AsTe2O6F in Pmn21 by r2SCAN+D4 → ΔHf -1.28 eV/atom